r2SCAN+rVV10 run on compacted amorphous SiO2, one Ne atom, at the bottleneck of one simulation cell, within a ring of 8 Si and 8 O, centered 1.85 Å from the nearest atom of the unperturbed glass, shortest contact Ne···O 2.28 Å (remark: the glass is a bond-switching model) finished: jump distance = 4.7 Å, max. net displacement of a matrix atom in the diffusion jump = 0.3 Å, single-hop migration barrier from the shallower site (coarser settings) = 0.57 eV, ΔE‡ for that one hop from the deeper to the shallower site (coarser settings) = 0.85 eV
r2SCAN+rVV10 run on p-OSG (SiCOH) with 2 CH3 per 3 Si (cell composition Si27C18O45H54), one HF molecule, bottleneck of one cell, d(center–nearest atom) = 2.26 Å in the unperturbed host, guest–host d_min = 2.10 Å for H···H (remark: the glass is a bond-switching model; one of the path's saddles is unconfirmed, so the barrier may be too low; a lower path may be missing) finished: jump distance = 1.1 Å, max. net displacement of a matrix atom in the diffusion jump = 0.7 Å, single-hop migration barrier from the shallower site (coarser settings) = 0.10 eV, ΔE‡ for that one hop from the deeper to the shallower site (coarser settings) = 0.18 eV